DFT results

Formula, Symmetry, Method, Result
Pt6RhMn, #123, r²SCAN, N(E_F) 1.29 per eV per atom
NpBa2Cs3Se6, #12, r2SCAN+rVV10 shifted to the HSE06 gap, static refractive index n(0) 2.28; electronic dielectric constant 5.21; refractive index at 589 nm 2.67; birefringence Δn at long wavelengths 0.077; Δn at 589 nm 0.438; energy at which direct absorption first reaches 1 per micrometre 1.62 eV